Computed values

Calculations on the C_i⁰ defect in hexagonal Ti2Nb3CN4 in P-6m2 (40-atom supercell, referenced to the pure elements) with DFT-PBEsol yield a defect formation energy of -1.18 eV.
With DFT-PBEsol, we obtain for TiWB2 in Pmc21 a density of states within about 0.4 eV of the Fermi energy of 0.215 states/eV per atom.
With DFT (r2SCAN), we obtain for the (110) surface of Y3CTe in Cmcm (14.6 Å film) an electron work function of 2.96 eV.
With DFT (r2SCAN), we obtain for monoclinic ZrGeO4(0 1 0) surface in P2_1/c (4.7 Å slab) an ionization potential (IP) of 7.81 eV.
With r2SCAN+rVV10, we obtain for the Cr_W defect (site 1 of 2) in triclinic NbW2MoS8 in P1 (substituted fraction x = 1/6) a density of states within about 0.4 eV of the Fermi energy of 0.291 states/eV per atom.
Calculations on the Va_Ba⁰ defect in hexagonal Ba3AlN3 in P6_3/m (42-atom host supercell) with r2SCAN+D4 (remark: doubtful: the moment doesn't fit the electron count, so bands are partly filled on this k-mesh) yield a total magnetization of the cell of 1.5 Bohr magnetons and a max. atomic spin moment ms of 0.585 Bohr magnetons.
With DFT (LDA), we obtain for tetragonal Sc5ZrAu4 in P4/mmm (remark: doubtful: it includes the strain energy of another functional's geometry) a ΔHf of -0.65 eV/atom.
As measured, undoped AgInSe2 (I-42d) has a band gap of 1.18 eV. Calculations on the As_In defect in tetragonal AgInSe2 (substituted fraction x = 1/8) with HSE03 yield a calculated largest eigenvalue gap in the neighborhood of the Fermi level of 0.715 eV and a calculated HOMO-LUMO gap of 0.715 eV.
Calculations on the Cu_Sn⁰ defect (site 2 of 2) in hexagonal Au4CuSn3 in P-6m2 (32-atom supercell, referenced to the pure elements) with hybrid DFT (HSE06) (remark: doubtful: it includes the strain energy of another functional's geometry) yield a defect formation energy of 0.72 eV.
Calculations on MgCu2SnTe4 in I-42m with hybrid DFT (HSE06) (remark: doubtful) yield a calculated largest eigenvalue gap in the neighborhood of the Fermi level of 0.986 eV.
With TASK, we obtain for Hg substituting for Ga (site 2 of 2) in Ga2Al3BN6 in R3 (1 in 8) a calculated largest eigenvalue gap in the neighborhood of the Fermi level of 3.532 eV and a calculated HOMO-LUMO gap of 0.000 eV.
With r2SCAN+SOC, we obtain for tetragonal MgPtIn in I4mm a ΔHf of -0.56 eV/atom.
Calculations on the Hf_Zr defect in monoclinic Rb2ZrCl2I4 in C2/m (substituted fraction x = 1/4) with r2SCAN+D3(BJ) (remark: doubtful: it includes the strain energy of another functional's geometry) yield an energy of substitution of 0.09 eV.
Calculations on the Va_Pd⁰ defect (next to 2 Ni and 10 Pd) in cubic Pd7Ni in Fm-3m (supercell of 32 atoms, under nickel-rich conditions) with DFT-PBEsol yield a defect formation energy of 1.50 eV.
With optB88-vdW, we obtain for tetragonal Ti4WGe3(1 0 1) surface in I4/mcm (4.5 Å slab) (remark: doubtful: it includes the strain energy of another functional's geometry) an E_surf of 1.88 J/m².
Calculations on a two-dimensional (2D) nanosheet of monoclinic HfTaS2Se2 in Cm (2 layers thick) with r2SCAN+D3(BJ) yield an energy of cleavage of 0.42 J/m².